First-principles data

According to optB88-vdW//r2SCAN+rVV10, MoCl5 adsorbed on a full inhibitor layer of aniline (bound by aniline → C6H6N* + ½ H2; 4.0 per nm²), less one molecule per cell, on (0001)-oriented Ru with a (2×2) superstructure of hcp-bound O (one O per four surface Ru atoms) (1.76 nm² supercell) (remark: not checked against measurements) has an energy of molecular adsorption, with negative values meaning bound of -3.08 eV. According to HSE06-D3(BJ)//r2SCAN+rVV10, the reaction Si-H* + RuCp2 → Si-Ru(C5H5)* + CpH (with further changes of bonds; RuCp2 = bis(cyclopentadienyl)ruthenium) on Si(100)-(2×1), with one OH and one H on each dimer, and every OH on the same side of the row (1.18 nm² cell) (remark: not checked against measurements) has an overall reaction energy, separated reactants to separated products (annealed surface) of 0.53 eV. At the r2SCAN+rVV10 level, H2 adsorbed on a full inhibitor layer of HCOOH (bound by HCOOH → CHO2* + ½ H2; 7.4 per nm²) on clean (110) facet of W (1.48 nm² supercell) (remark: this method missed its lab check on layers' densities and losses) shows an energy of molecular adsorption, with negative values meaning bound of -0.10 eV. At the transition-state theory on ωB97M-V//r2SCAN+rVV10 level, the reaction O-H* + Ru(PhEt)(Et-chd) → O-Ru(PhEt)(Et-chd·H)* (Ru(PhEt)(Et-chd) = (1-ethyl-1,4-cyclohexadiene)(ethylbenzene)ruthenium) on hydroxylated α-cristobalite SiO2(101) (4.9 single silanols/nm²) (lateral cell area 1.63 nm², under 10 Pa of gas) (remark: r2SCAN+rVV10 missed its lab check on sticking probabilities; a lower path may exist) shows an Arrhenius activation energy for reaction from the adsorbed state (250 °C) of 1.00 eV, a common logarithm of the forward reaction rate coefficient (per second, from the adsorbed state) at 250 °C of 2.9, a log10 of the back-reaction rate constant in s⁻¹ at 250 °C of 8.6 and a log₁₀ of the forward reaction rate per surface site (s⁻¹) at 250 °C, back reaction ignored of -2.5. At the ωB97M-V//r2SCAN+rVV10 level, the reaction Ge-H* + SiH3Cl → Ge-Cl* + SiH4 on Si0.5Ge0.5(100)-(2×1), with one H on each dimer atom (1.22 nm² cell) (remark: not checked against measurements; one random arrangement of the alloy) shows a ΔE, separated reactants → adsorbed products of -0.11 eV, a net reaction energy with reactants and products at infinite separation of 0.12 eV and an E_des of the gaseous product of 0.22 eV. At the rev-vdW-DF2//r2SCAN+rVV10 level, the reaction Ta(NtBu)(NMe2)3 → Ta(NtBu)(NMe2)2* + NMe2* (Ta(NtBu)(NMe2)3 = (tert-butylimido)tris(dimethylamido)tantalum) at a full inhibitor layer of butanethiol (bound by BuSH → C4H9S* + ½ H2; 5.9 per nm²) on clean (110) facet of Mo (1.54 nm² supercell) (remark: not checked against measurements; from a constrained structure, not a true saddle) shows an apparent barrier (transition state vs. separated reactants) of 7.86 eV, a transition-state energy relative to the adsorbed state of 8.41 eV and a change in transition-state energy due to the inhibitor (inhibited − uninhibited, most favorable site on each) of 11.26 eV. According to r2SCAN+rVV10, the reaction [C4H7O2]* + MoO2Cl2 → Cl* + [C4H7O2]MoO2Cl* at a full inhibitor layer of butanoic acid (bound by nPrCOOH → C4H7O2* + ½ H2; 5.6 per nm²), less one molecule per cell, on pristine (100) surface of TiN (1.78 nm² supercell) (remark: not checked against measurements; in the adsorbed product the ligand only bridges to the surface) has a ΔE, separated reactants → adsorbed products of -2.17 eV. According to transition-state theory on optB88-vdW//r2SCAN+rVV10, the reaction O-H* + ZnEt2 → O-ZnEt* + C2H6 (ZnEt2 = diethylzinc) at a full inhibitor layer of (dimethylamino)trimethylsilane (bound by SiMe3(NMe2) + H* → SiC3H9* + C2H7N; 2.7 per nm²) on amorphous Al2O3 with 7.2 OH per 100 Å² of surface (lateral cell area 1.11 nm², under 10 Pa of gas) (remark: not checked against measurements; one patch of a glass that a learned potential made; the slab has a lower form; with estimated vibrations) has an Arrhenius activation energy for reaction from the adsorbed state (250 °C) of 0.72 eV, a common logarithm of the forward reaction rate coefficient (per second, from the adsorbed state) at 250 °C of 5.2, a log10 of the back-reaction rate constant in s⁻¹ at 250 °C of -2.7, a log10 k_des (k_des in s⁻¹) for the gaseous product at 250 °C of 12.4 and a log10 of the reaction probability per surface collision at 250 °C of -4.4. At the transition-state theory on optB88-vdW//r2SCAN+rVV10 level, bis(2,4-dimethylpentadienyl)ruthenium adsorbed on a full inhibitor layer of butanethiol (bound by BuSH → C4H9S* + ½ H2; 6.1 per nm²), less one molecule per cell, on clean (111) facet of Cu (lateral cell area 1.48 nm², under 10 Pa of gas) (remark: not checked against measurements; with estimated vibrations) shows a log10 θeq of the intact molecule at 250 °C, neglecting reactions of -8.0. According to transition-state theory on optB88-vdW//r2SCAN+rVV10, the reaction MoCl5 → MoCl4* + Cl* at a full inhibitor layer of ethanol (bound by EtOH → C2H5O* + H*; 5.1 per nm²), less one molecule per cell, on bare C54-phase TiSi2(001) (lateral cell area 1.57 nm², under 10 Pa of gas) (remark: not checked against measurements; from a constrained structure, not a true saddle; the inhibitors move aside, over an unknown barrier; the slab has a lower form; the top may be a constrained point on the way into the layer; with estimated vibrations) has a log10 of net reaction events per site per second at 250 °C, disregarding competing reactions of -0.6, a log10 of net reaction events per site per second at 400 °C, disregarding competing reactions of 2.5 and a log10 of net reaction events per site per second at 550 °C, disregarding competing reactions of 2.8. At the transition-state theory on HSE06-D3(BJ)//r2SCAN+rVV10 level, the reaction HfCl4 → HfCl3* + Cl* at a full inhibitor layer of 1,2-ethanedithiol (bound by ethanedithiol + OH* → C2H5S2* + H2O; 3.3 per nm²) on amorphous HfO2 with 6.7 OH per nm² (1.19 nm² cell, gas at 10 Pa) (remark: not checked against measurements; one patch of a glass that a learned potential made; with estimated vibrations) shows a common logarithm of the forward reaction rate coefficient (per second, from the adsorbed state) at 250 °C of 2.2. At the transition-state theory on HSE06-D3(BJ)//r2SCAN+rVV10 level, the reaction O-H* + HfCl4 → O-HfCl3* + HCl at a full inhibitor layer of (dimethylamino)trimethylsilane (bound by SiMe3(NMe2) + H* → SiC3H9* + C2H7N; 2.8 per nm²), less one molecule per cell, on model of the native oxide film on cobalt, wurtzite CoO(0001) with bridging OH at a surface density of 5.7 nm⁻² (lateral cell area 1.40 nm², under 10 Pa of gas) (remark: not checked against measurements; from a constrained structure, not a true saddle; the products lie above the transition state; with estimated vibrations) shows a log10 of net reaction events per site per second at 150 °C, disregarding competing reactions of -1.0, a log10 of net reaction events per site per second at 250 °C, disregarding competing reactions of 2.2 and a log10 of net reaction events per site per second at 350 °C, disregarding competing reactions of 3.9. At the r2SCAN+rVV10 level, an inhibitor layer of aniline (bound by aniline → C6H6N* + ½ H2) on clean distorted cubic-phase TaN(100) (1.54 nm² supercell) (remark: this method missed its lab check on layers' densities and losses; its electronic state is in doubt) shows a coverage-dependent reaction energy per added molecule (0 to 0.6 molecules per nm²) of -1.86 eV. According to rev-vdW-DF2//r2SCAN+rVV10, Mo(CO)6 adsorbed on a full inhibitor layer of octylphosphonic acid (bound by OctPO3H2 + NH2* → PC8H18O3* + NH3; 4.3 per nm²) on a-Si3N4 with an areal density of 4.3 per nm² for NH2 and 4.3 per nm² for NH (1.16 nm² supercell) (remark: not checked against measurements; one patch of a glass that a learned potential made; the slab has a lower form) has an energy of molecular adsorption, with negative values meaning bound of -0.39 eV. According to transition-state theory on r2SCAN+rVV10, the reaction MoCl5 → MoCl4* + Cl* at a full inhibitor layer of acetic acid (bound by AcOH + OH* → C2H3O2* + H2O; 3.4 per nm²) on a-WO3 with 4.1 OH/nm² (W native oxide model) (lateral cell area 1.46 nm², under 10 Pa of gas) (remark: not checked against measurements; one patch of a glass that a learned potential made; with estimated vibrations) has an Arrhenius activation energy for reaction from the adsorbed state (400 °C) of 0.50 eV, a log10(ν / s⁻¹) of the reaction out of the adsorbed state at 400 °C of 13.2, a common logarithm of the forward reaction rate coefficient (per second, from the adsorbed state) at 400 °C of 9.5, a log10 of the back-reaction rate constant in s⁻¹ at 400 °C of 6.6 and a log₁₀ of the forward reaction rate per surface site (s⁻¹) at 400 °C, back reaction ignored of 2.9. According to optB88-vdW//r2SCAN+rVV10, the reaction O-H* + HfCl4 → O-HfCl3* + HCl at a full inhibitor layer of butanethiol (bound by BuSH + OH* → C4H9S* + H2O; 5.8 per nm²) on hydroxylated h-La2O3(0001) with 10.0 OH nm⁻² (1.20 nm² supercell) (remark: not checked against measurements; other bonds change too; the slab has a lower form; the surface has many forms, and lower ones may exist) has a net reaction energy with reactants and products at infinite separation of 1.30 eV.